DFT results

compound	case	method	remark	result
hydroxylated α-Al2O3(0001) with 15.3 bridging OH/nm²	reaction O-H* + (O)2AlCl* → (O)3Al* + HCl (later ligand exchange; following O-H* + AlCl3 → O-AlCl2* + HCl and then O-H* + O-AlCl2* → (O)2AlCl* + HCl; the grafted Al is bonded to two O and one OH of the surface), 1.37 nm² surface cell	RPBE//r2SCAN+rVV10	r2SCAN+rVV10 missed its lab check on barriers; the products lie above the transition state; the saddle covers only part of the step	activation barrier 1.50 eV; overall barrier (largest rise from any state to a later one, desorption included) 1.66 eV
InGaZnO4 in the amorphous phase	In atom (neighbours O at 2.06, 2.08, 2.11, 2.14 and 2.17 Å; nearest metal Ga at 3.07 Å; 3.7 Å from the defect) at an O vacancy (charge +1; the missing O was bonded to 1 In, 2 Ga and 1 Zn; nearest metals Ga at 1.8 Å, Zn at 2.1 Å, In at 2.3 Å, Ga at 2.3 Å and Ga at 3.4 Å)	HSE06 on r2SCAN geometries	a learned potential made the glass; it may ionize in a larger cell; this form is never the stable one in HSE06	net s spin on the atom (in its PAW sphere) 0.003 electrons; net p spin on the atom (in its PAW sphere) 0.000 electrons; net d spin on the atom (in its PAW sphere) 0.000 electrons
C-type Y2O3	vacancy-vacancy pair (Vac_O–Vac_O), charge -1, spin 1/2, about C2 symmetry, nucleus: O with 4 Y at 2.22 to 2.30 Å, 4.54 Å from the atom with the most spin, mean of 2 alike	HSE06 hybrid DFT	-	isotropic ¹⁷O hyperfine coupling a -6.24 MHz; axial ¹⁷O hyperfine coupling b (A∥ = a + 2b) -1.49 MHz; quadrupole coupling eQVzz/h of ¹⁷O -1.01 MHz; field-gradient asymmetry η 0.81; net spin on the atom (in its Voronoi cell) 0.032 electrons; net s spin on the atom (in its PAW sphere) 0.001 electrons
gas-phase reaction SiI2(CH3)2 → SiI2CH2 + CH4	-	transition-state theory on ωB97M(2)//PBE0-D3(BJ) with Lindemann falloff	the same calculation in ωB97M-V missed its lab check on main-group rates	log10 of the rate constant in s⁻¹ (300 °C, in 100 Pa of N2) -22.3
a-SiO2 terminated by OH at an areal density of 4.1 nm⁻²	band of the Si-O stretch of OH bonded to Si (mixed with the Si-O stretch of O bonded to Hf and Si; motion of the slab's own bonds; 2 modes per cell) at the reacting site after the step O-H* + O-Hf(C5H5)(NMe2)2* → (O)2Hf(C5H5)(NMe2)* + HNMe2 (earlier: HfCp(NMe2)3 binds at O-H and loses NMe2 as HNMe2), cell area 1.5 nm²	DFT (PBEsol)	not checked against measurements; one small patch, and a learned potential made the glass; the product may have lower forms; rough, from few k-points	infrared intensity (per cell, summed over both in-plane directions) 780 km/mol
*CH3NC(CH3)O + *O → *CH3C(O)NCH2 + *OH on Rh(111)	-	harmonic transition-state theory on rev-vdW-DF2	this method missed its lab check on barriers	log10 of the forward rate constant in s⁻¹ (200 °C, per site at unit coverages) -0.6; log10 of the forward rate constant in s⁻¹ (300 °C, per site at unit coverages) 1.6; log10 of the forward rate constant in s⁻¹ (400 °C, per site at unit coverages) 3.2; log10 of the backward rate constant in s⁻¹ (300 °C, per site at unit coverages) 2.7
gas-phase reaction Zr(OMe)4(OMe2) → Zr(OMe)4 + Me2O	-	PBE0-D3(BJ)	-	Zr-O distance to the leaving ligand in the reactant 2.450 Å; total Wiberg-Mayer bond order to the leaving ligand 0.19; relaxed force constant of the bond that breaks 43 N/m; Bader charge on the leaving ligand in the reactant 0.03 e; electronic dissociation energy to unrelaxed fragments 74 kJ/mol
manganese at the [1-10] tilt Σ11 (113) symmetric coincidence-site-lattice grain boundary in FCC Cu	areal solute density 1/0.85 nm⁻²	r2SCAN meta-GGA	only its sign was checked against measurements	Rice-Wang change in the work of separation per solute atom (negative if embrittling) (solute at its most stable site on either fracture surface) -0.03 eV; change in the work of separation per area (solute at its most stable site on either fracture surface) -0.01 J/m²
hydroxylated monoclinic HfO2(001), with 7.6 bridging OH per nm²	surface O atom (bonded to 2 Hf; accepting an H bond from N; 0.8 Å below the adsorbate-free surface's top heavy atom) beside reacted Hf(NMe2)4 (turned into C8H25HfN4 (with H from the slab, on Hf and O)), coverage 0.95 per nm²	r2SCAN+rVV10	other products may be lower	shortest bond length O-Hf 1.98 Å; longest bond length O-Hf 2.02 Å; hydrogen-bond length from H to its acceptor (accepted from N) 1.67 Å
a-In–Ga–Zn–O with cation ratio In:Ga:Zn = 1:1:2	O atom (bonded to 1 In and 2 Zn; 3.55 Å from the defect) at interstitial H (charge -1; as a hydroxyl; nearest metals In at 2.5 Å, In at 2.6 Å, Zn at 2.6 Å, Zn at 2.8 Å and In at 2.9 Å)	r2SCAN meta-GGA	not checked against measurements; a learned potential made the glass; metals trap two of the electrons, and in HSE06 such forms are almost never as stable as charge +1; without the cell's charged background, about 0.2 eV higher per unit of positive charge; with the core hole its sign may differ	initial-state O 1s binding-energy shift (relative to its element's mean in the defect-free film) -0.12 eV; initial-state O 1s binding-energy shift (relative to the same atom without the defect) 0.05 eV
single Ca atom on freestanding pristine monolayer 1H-MoTe2	-	rev-vdW-DF2 on r2SCAN+rVV10 geometries	the same calculation in r2SCAN+rVV10 missed its lab check	binding energy (at its deepest site, against the free atom, positive if bound) 0.95 eV; energy relative to the free atom (at the transition state for passing through) 1.04 eV
amorphous indium zinc oxide with an atomic In:Zn ratio of 5:1	In atom (bonded to 4 O; to 6 O without the defect; 2.73 Å from the defect) at an O vacancy (charge +2; the missing O was bonded to 3 In and 1 Zn; nearest metals Zn at 2.5 Å, In at 2.6 Å, In at 2.7 Å, In at 2.7 Å and In at 3.0 Å)	r2SCAN meta-GGA	such values missed their lab check, which had only other elements; a learned potential made the glass; the sign means little, as η is near 1	quadrupole coupling C_Q of ¹¹⁵In 318 MHz; field-gradient asymmetry η 0.93
gaseous Hacac	name: acetylacetone (enol)	ωB97M-V//ωB97X-D3(BJ)	more diffuse functions might bind the anion more; the ion is at best metastable	C 2p share of the extra electron's orbital in the relaxed anion 61 %; O 2p share of the extra electron's orbital in the relaxed anion 23 %; H 1s share of the extra electron's orbital in the relaxed anion 10 %; share of the extra electron's orbital in the relaxed anion that lies outside the free atoms' occupied shells 6 %; root-mean-square radius of the extra electron's orbital in the relaxed anion 2.1 Å
clean (100) surface of TiN	reaction Mo(NtBu)2(NMe2)2 → Mo(NtBu)2(NMe2)* + NMe2* (Mo(NtBu)2(NMe2)2 = bis(tert-butylimido)bis(dimethylamido)molybdenum) at a full inhibitor layer of 3-hexyne (bound by hexyne → C6H9* + ½ H2; 2.8 per nm²), less one molecule per cell,, 1.78 nm² supercell	optB88-vdW//r2SCAN+rVV10	not checked against measurements; a product has no bond to the surface, and might desorb	reaction energy (from the separated reactants to the adsorbed products) -0.50 eV
isolated neutral V–Br atom pair	different orbitals for different spins, lowest state found	scalar-relativistic PBE0	unlike r2SCAN's	net number of unpaired spins (1.2 Å apart) 2; net number of unpaired spins (1.3 Å apart) 2; net number of unpaired spins (1.4 Å apart) 2; net number of unpaired spins (1.5 Å apart) 2
ferroelectric Pca21-phase Hf0.5Zr0.5O2 with uncompensated V_O (6.25% of O sites)	cell and ions relaxed to zero stress, single Hf16Zr16O60 SQS cell	r2SCAN meta-GGA	not checked against measurements	Hill bulk modulus 198 GPa; Hill shear modulus 106 GPa
Cl substituting for Sc at the coincidence interface of Al3Sc(111) with Ru(0001)	one solute atom per 0.87 nm², matched at 3:13 surface cells, rotated by 16.1°, Ru strained by 2.7% and 2.7%	r2SCAN meta-GGA	not checked against measurements; an idealized interface, with no sites tried inside the Ru	segregation energy from a substitutional site in bulk Al3Sc (negative if bound) (most stable site) -1.28 eV
AlN (wurtzite), Ca content 8.33% and Ge content 8.33% of cation sites	0 GPa, one Al40Ca4Ge4N48 quasirandom supercell, spatially uniform +P to −P switching through P6_3/mmc	r2SCAN+rVV10	not checked against measurements	switching barrier 253.3 meV per formula unit; energy of the reversed state relative to the start, with the dopants left in place 3.9 meV per formula unit; spontaneous polarization (half the charge switched along c) 131.7 μC/cm²
Mo native oxide, modeled as a-MoO3 with 4.1 OH/nm²	reaction hexyne → C6H10* (in which its C bonds to the surface's O; hexyne = 3-hexyne), 1.46 nm² supercell	HSE06-D3(BJ)//r2SCAN+rVV10	r2SCAN+rVV10 missed its lab check on barriers; one patch of a glass that a learned potential made; the path was followed in a higher electronic state	activation barrier (from the adsorbed state) 1.33 eV; transition-state energy (relative to the separated reactants) 0.66 eV
Me-amd* + SiH2* formation from SiH2N(C(CH3)(NCH3))(CH3)* on a (0001)-oriented Ru surface	Me-amd: N,N'-dimethylacetamidinate	RPBE//rev-vdW-DF2	not checked against measurements	reaction energy (each species adsorbed separately) -0.38 eV
surface reaction Ta(CH3)3_ads → Ta(CH3)2_ads + CH3_ads on Al3Ta(110), Al termination	-	optB88-vdW//rev-vdW-DF2	this method puts whole depositions too far uphill	reaction energy (each species adsorbed separately) 0.04 eV
ZB InP	Ru interstitial defect (Ru_i)	DD-RSH-CAM	a lower state may be missing; this method missed its lab check	highest stable charge 2 e; lowest stable charge 0.00 e
aqueous cleavage of the Hf-O bond of Hf(OH)3-OZr(OH)3 (a cluster model of doped or mixed HfO2) by HF2⁻	3 extra explicit H2O, [etchant] = 1 M, incoming ligand coordinates to the metal first	ωB97M-V/C-PCM//B3LYP-D4	this method missed its lab check; includes the metal's uptake of water; the metal may hold too few waters; forms with a further bridge, which can be much lower, were left out	Gibbs energy of the third intermediate relative to the separated reactants (with the bond whole and a new group other than water on the metal, 25 °C) -188.4 kJ/mol; Gibbs energy of the fourth transition state relative to the separated reactants (Hf-O breaks, 25 °C) -117.6 kJ/mol; Gibbs energy of the product complex relative to the separated reactants (25 °C) -170.3 kJ/mol
complex of one oxygen vacancy and 2 hydrogen atoms near the a-HfO2/a-InGaZn4O7 interface	0.2 Å deep in a-HfO2, measured from interface 1	r2SCAN meta-GGA	one site in one model; the defect moves or rebonds away from this site; a lower structure may be missing; the passivant doesn't stay bonded at the defect; not checked against measurements	passivation reaction energy (negative if exothermic) exchanging atoms with H2 molecules (Fermi level at mid-gap of amorphous InGaZn4O7) -2.64 eV